DFT results

| crystal | space group | system | theory | remark | result |
|---|---|---|---|---|---|
| monoclinic TiNbSe4 | P2/m | +1% biaxial strain parallel to (001) | rVV10 | - | N(E) within ~0.2 eV of E_F 0.564 states/eV per atom; E_strained − E_unstrained 1.829 meV per atom; mean in-plane normal stress in the tension-positive convention 1.236 GPa |
| orthorhombic TaRh2B4 | Immm | - | PBEsol | - | N(E) within ~0.2 eV of E_F 0.218 states/eV per atom; modulus of rigidity (Hill average) 171.2 GPa; E_Hill 435.9 GPa; polycrystalline Poisson's ratio ν (Hill average) 0.274; longitudinal acoustic velocity (polycrystalline average) 7.096 km/s; transverse elastic wave velocity in the polycrystal 3.962 km/s |
| tetragonal TaCoAl5 | P4/mmm | - | optB86b-vdW | - | N(E) within ~0.2 eV of E_F 0.490 states/eV per atom |
| Ga2Se2Te | R-3m | - | LDA (VWN) | - | N(E) within ~0.2 eV of E_F 0.296 states/eV per atom |
| tetragonal InPd5As | P4/mmm | - | SCAN | - | N(E) within ~0.2 eV of E_F 0.151 states/eV per atom |
| cubic TiTaNb2 | F-43m | at the lattice parameters of TiTaW2 | BEEF-vdW | - | N(E) within ~0.2 eV of E_F 1.711 states/eV per atom; mean Fermi velocity ⟨v_F⟩ 4.255 10⁵ m/s |
| InSnSb | F-43m | on the lattice of AgSnSb | HSE06 | - | N(E) within ~0.2 eV of E_F 0.520 states/eV per atom; mean Fermi velocity ⟨v_F⟩ 12.81 10⁵ m/s |
| orthorhombic BaSbAs | Amm2 | external pressure of 1.5 GPa | r2SCAN | doubtful | N(E) within ~0.2 eV of E_F 0.268 states/eV per atom |
| rhombohedral V2CGe | R3m | - | HSE06 | - | N(E) within ~0.2 eV of E_F 0.452 states/eV per atom; mean Fermi velocity ⟨v_F⟩ 3.117 10⁵ m/s |
| tetragonal AuSn2In | I-4m2 | at the lattice parameters of AuAg2In | PBEsol | - | N(E) within ~0.2 eV of E_F 0.346 states/eV per atom; direction-averaged ω_p 9.912 eV; in-plane Drude plasma frequency 9.740 eV; Drude plasma frequency for light polarized along c 10.25 eV; orientationally averaged ρλ figure of merit 7.171 10⁻¹⁶ Ω m²; ab-plane ρ × λ 7.374 10⁻¹⁶ Ω m² |
| tetragonal Y3LiAl2 | P4/mmm | at the lattice parameters of Sc3LiAl2 | PBEsol | - | N(E) within ~0.2 eV of E_F 0.476 states/eV per atom |
| cubic YRhAgZn | F-43m | - | r2SCAN+D3(BJ) | - | N(E) within ~0.2 eV of E_F 0.551 states/eV per atom; mean Fermi velocity ⟨v_F⟩ 5.722 10⁵ m/s |
| tetragonal RhIr2Mg3 | P4/mmm | at the lattice parameters of RhNi2Mg3 | TPSS | - | N(E) within ~0.2 eV of E_F 0.695 states/eV per atom |
| HfSeTe | P3m1 | at 6 GPa | HSE06+D3(BJ) | - | N(E) within ~0.2 eV of E_F 0.199 states/eV per atom |
| orthorhombic Si5C3 | Amm2 | external pressure of 12 GPa | PBEsol+D3(BJ) | - | N(E) within ~0.2 eV of E_F 0.271 states/eV per atom |
| Cu3AsTe2Se2 | C2 | +2% uniaxial strain along [001] | r2SCAN | - | N(E) within ~0.2 eV of E_F 0.301 states/eV per atom; E_strained − E_unstrained 1.279 meV per atom; uniaxial stress (+ tensile, − compressive) 0.874 GPa |
| Sn2GeSi5 | P3m1 | - | r2SCAN-L | - | N(E) within ~0.2 eV of E_F 0.051 states/eV per atom |
| Au2AgZn | P4/mmm | at 4 GPa | r2SCAN | - | N(E) within ~0.2 eV of E_F 0.255 states/eV per atom; mean Fermi velocity ⟨v_F⟩ 12.43 10⁵ m/s |
| monoclinic TaAl5 | Cm | - | LDA | - | N(E) within ~0.2 eV of E_F 0.376 states/eV per atom |
| orthorhombic PdCu5 | Cmmm | - | HISS | - | N(E) within ~0.2 eV of E_F 0.214 states/eV per atom |
| Sc2ZrAg3 | P4/mmm | - | vdW-DF-C09 | - | N(E) within ~0.2 eV of E_F 1.064 states/eV per atom |
| monoclinic Nb3RuCN3 | Pm | - | PBEsol | - | N(E) within ~0.2 eV of E_F 0.416 states/eV per atom |
| tetragonal Sc2HfAlN | P4/mmm | - | LDA+SOC | - | N(E) within ~0.2 eV of E_F 0.512 states/eV per atom |
| tetragonal TaIrRhZn | I-4m2 | - | OFR2 | - | N(E) within ~0.2 eV of E_F 0.293 states/eV per atom; mean Fermi velocity ⟨v_F⟩ 7.087 10⁵ m/s |